Computed values

aqueous complexation equilibrium Cu(H₂O)₄⁺ + C₂H₄N₄ = Cu(C₂H₄N₄)(H₂O)₂⁺ + 2 H₂O, ligand, in any protonation state: 3-amino-1,2,4-triazole
functional: ωB97M-V/SMD//B3LYP-D4 with no outer waters
remark: this method missed its lab check; the method's mean absolute error on like measurements is 8.1 log units
log10 of the binding constant at 25 °C: 6.5
standard Gibbs energy of reaction at 25 °C: -37.4 kJ/mol

the aqueous equilibrium [Fe(H2O)6]³⁺ + Cl⁻ ⇌ [FeCl(H2O)5]²⁺ + H2O
functional: ωB97M-V/SMD//B3LYP-D4 with 12 explicit outer waters
remark: this method missed its lab check; the method's mean absolute error on like measurements is 1.8 log units
log10 of the binding constant at 25 °C: 0.5
standard Gibbs energy of reaction at 25 °C: -2.8 kJ/mol

reaction [Ga(H₂O)₆]³⁺ + HS⁻ ⇌ [Ga(HS)(H₂O)₅]²⁺ + H₂O in aqueous solution, ligand, in any protonation state: sulfide
functional: PBE0-D3(BJ)/SMD//B3LYP-D4 with 12 explicit outer waters
remark: the same calculation in ωB97M-V/SMD missed its lab check; the method's mean absolute error on like measurements is 2.2 log units
log10 of the binding constant at 25 °C: 5.3

reaction of aqueous Cu(NO₃)(H₂O)₃ with NO₃⁻ to form Cu(NO₃)₂(H₂O)₂⁻ and H₂O, ligand, in any protonation state: nitrate
functional: r2SCAN-D4/SMD//B3LYP-D4 with 12 explicit outer waters
remark: the same calculation in ωB97M-V/SMD missed its lab check; the method's mean absolute error on like measurements is 1.9 log units
log10 of the binding constant at 25 °C: 0.0

reaction [Al(H₂O)₆]³⁺ + CHO₂⁻ ⇌ [Al(CHO₂)(H₂O)₅]²⁺ + H₂O in aqueous solution, ligand, in any protonation state: formate
functional: ωB97M-V/C-PCM//B3LYP-D4 with no outer waters
remark: the same calculation in ωB97M-V/SMD missed its lab check
log10 of the binding constant at 25 °C: 18.7

reaction [In(H₂O)₆]³⁺ + C₆H₅O⁻ ⇌ [In(C₆H₅O)(H₂O)₅]²⁺ + H₂O in aqueous solution, ligand, in any protonation state: phenolate
functional: ωB97M-V/C-PCM//B3LYP-D4 with no outer waters
remark: the same calculation in ωB97M-V/SMD missed its lab check
log10 of the binding constant at 25 °C: 22.4

aqueous-phase ligand substitution [Ca(H₂O)₉]²⁺ + F⁻ → [CaF(H₂O)₇]⁺ + 2 H₂O
functional: ωB97M-V/C-PCM//B3LYP-D4 with no outer waters
remark: the same calculation in ωB97M-V/SMD missed its lab check
log10 of the binding constant at 25 °C: 14.9

the aqueous equilibrium [Bi(H2O)8]³⁺ + SO4²⁻ ⇌ [Bi(SO4)(H2O)6]⁺ + 2 H2O, ligand, in any protonation state: sulfate
functional: r2SCAN-D4/SMD//B3LYP-D4 with no outer waters
remark: the same calculation in ωB97M-V/SMD missed its lab check; the method's mean absolute error on like measurements is 8.8 log units
log10 of the binding constant at 25 °C: 14.9

[WF₆(H₂O)] + F⁻ = [WF₇]⁻ + H₂O in water
functional: r2SCAN-D4/SMD//B3LYP-D4 with no outer waters
remark: the same calculation in ωB97M-V/SMD missed its lab check; the method's mean absolute error on like measurements is 8.8 log units
log10 of the binding constant at 25 °C: 25.6

the aqueous equilibrium [Ba(H2O)9]²⁺ + HO2⁻ ⇌ [Ba(HO2)(H2O)8]⁺ + H2O, ligand, in any protonation state: peroxide
functional: r2SCAN-D4/SMD//B3LYP-D4 with 12 explicit outer waters
remark: the same calculation in ωB97M-V/SMD missed its lab check; the method's mean absolute error on like measurements is 1.9 log units
log10 of the binding constant at 25 °C: 0.5

the aqueous equilibrium [Co(H2O)6]²⁺ + C2H3N4⁻ ⇌ [Co(C2H3N4)(H2O)5]⁺ + H2O, ligand, in any protonation state: 3-amino-1,2,4-triazole
functional: PBE0-D3(BJ)/SMD//B3LYP-D4 with no outer waters
remark: the same calculation in ωB97M-V/SMD missed its lab check; the method's mean absolute error on like measurements is 8.8 log units
log10 of the binding constant at 25 °C: 11.3

Cl⁻ coordination to aqueous [CrCl(H₂O)₅]²⁺ forming [CrCl₂(H₂O)₄]⁺ and releasing H₂O
functional: ωB97M-V/SMD//B3LYP-D4 with 12 explicit outer waters
remark: this method missed its lab check; the method's mean absolute error on like measurements is 1.8 log units
log10 of the binding constant at 25 °C: -0.7
standard Gibbs energy of reaction at 25 °C: 3.9 kJ/mol

the aqueous equilibrium [Cu(H2O)4]⁺ + C10H12N2O8⁴⁻ ⇌ [Cu(C10H12N2O8)(H2O)]³⁻ + 3 H2O, ligand, in any protonation state: ethylenediaminetetraacetate
functional: PBE0-D3(BJ)/SMD//B3LYP-D4 with no outer waters
remark: the same calculation in ωB97M-V/SMD missed its lab check; the method's mean absolute error on like measurements is 8.8 log units
log10 of the binding constant at 25 °C: 23.7

conversion of aqueous [Ni(H₂O)₆]²⁺ to [Ni(CH₃O₃S)(H₂O)₅]⁺ by uptake of CH₃O₃S⁻ and loss of H₂O, ligand, in any protonation state: methanesulfonate
functional: ωB97M-V/SMD//B3LYP-D4 with 12 explicit outer waters
remark: this method missed its lab check; the method's mean absolute error on like measurements is 1.8 log units
log10 of the binding constant at 25 °C: 3.0
standard Gibbs energy of reaction at 25 °C: -17.1 kJ/mol

[Mg(H₂O)₆]²⁺(aq) + NH₂OH(aq) ⇌ [Mg(NH₂OH)(H₂O)₅]²⁺(aq) + H₂O, ligand, in any protonation state: hydroxylamine
functional: LC-ωPBE-D3(BJ)/SMD//B3LYP-D4 with no outer waters
remark: the same calculation in ωB97M-V/SMD missed its lab check; the method's mean absolute error on like measurements is 8.8 log units
log10 of the binding constant at 25 °C: -0.7

the aqueous equilibrium [Ru(H2O)6]³⁺ + HS⁻ ⇌ [Ru(HS)(H2O)5]²⁺ + H2O, ligand, in any protonation state: sulfide
functional: ωB97M-V/SMD//B3LYP-D4 with 12 explicit outer waters
remark: this method missed its lab check; the method's mean absolute error on like measurements is 1.8 log units
log10 of the binding constant at 25 °C: 11.4
standard Gibbs energy of reaction at 25 °C: -64.9 kJ/mol

the aqueous equilibrium [RuF3(H2O)3] + F⁻ ⇌ [RuF4(H2O)2]⁻ + H2O
functional: PBE0-D3(BJ)/SMD//B3LYP-D4 with 12 explicit outer waters
remark: the same calculation in ωB97M-V/SMD missed its lab check; the method's mean absolute error on like measurements is 2.2 log units
log10 of the binding constant at 25 °C: -1.3

binding of NO₃⁻ to [Ru(NO₃)₂(H₂O)₄]⁺ in water to form [Ru(NO₃)₃(H₂O)₃] and H₂O, ligand, in any protonation state: nitrate
functional: ωB97M-V/SMD//B3LYP-D4 with 12 explicit outer waters
remark: this method missed its lab check; the method's mean absolute error on like measurements is 1.8 log units
log10 of the binding constant at 25 °C: 3.6
standard Gibbs energy of reaction at 25 °C: -20.5 kJ/mol

[In(H₂O)₆]³⁺(aq) + C₃H₂O₄²⁻(aq) ⇌ [In(C₃H₂O₄)(H₂O)₄]⁺(aq) + 2 H₂O, ligand, in any protonation state: malonate
functional: LC-ωPBE-D3(BJ)/SMD//B3LYP-D4 with no outer waters
remark: the same calculation in ωB97M-V/SMD missed its lab check; the method's mean absolute error on like measurements is 8.8 log units
log10 of the binding constant at 25 °C: 21.0

solution-phase binding step F⁻ + [MoF₅(H₂O)]⁻ ⇄ [MoF₆]²⁻ + H₂O (solvent: water)
functional: ωB97M-V/SMD//B3LYP-D4 with 12 explicit outer waters
remark: this method missed its lab check; the method's mean absolute error on like measurements is 1.8 log units
log10 of the binding constant at 25 °C: -0.7
standard Gibbs energy of reaction at 25 °C: 3.8 kJ/mol

aqueous-phase ligand substitution [Ni(H₂O)₆]²⁺ + C₄H₅NO₄²⁻ → [Ni(C₄H₅NO₄)(H₂O)₃] + 3 H₂O, ligand, in any protonation state: L-aspartate
functional: LC-ωPBE-D3(BJ)/SMD//B3LYP-D4 with no outer waters
remark: the same calculation in ωB97M-V/SMD missed its lab check; the method's mean absolute error on like measurements is 8.8 log units
log10 of the binding constant at 25 °C: 24.8

[Cu(H₂O)₄]⁺(aq) + Br⁻(aq) ⇌ [CuBr(H₂O)₃](aq) + H₂O
functional: ωB97M-V/SMD//B3LYP-D4 with no outer waters
remark: this method missed its lab check; the method's mean absolute error on like measurements is 8.1 log units
log10 of the binding constant at 25 °C: 9.8
standard Gibbs energy of reaction at 25 °C: -55.8 kJ/mol

the aqueous equilibrium [Ru(C6H4O2)(H2O)4]⁺ + C6H4O2²⁻ ⇌ [Ru(C6H4O2)2(H2O)2]⁻ + 2 H2O, ligand, in any protonation state: catecholate
functional: PBE0-D3(BJ)/SMD//B3LYP-D4 with no outer waters
remark: the same calculation in ωB97M-V/SMD missed its lab check; the method's mean absolute error on like measurements is 8.8 log units
log10 of the binding constant at 25 °C: 32.8

reaction [Ga(H₂O)₆]³⁺ + CH₃S⁻ ⇌ [Ga(CH₃S)(H₂O)₅]²⁺ + H₂O in aqueous solution, ligand, in any protonation state: methanethiolate
functional: DLPNO-CCSD(T)/CBS//B3LYP-D4 plus ωB97M-V/SMD solvation with no outer waters
remark: the same calculation in ωB97M-V/SMD missed its lab check; the method's mean absolute error on like measurements is 9.5 log units
log10 of the binding constant at 25 °C: 23.4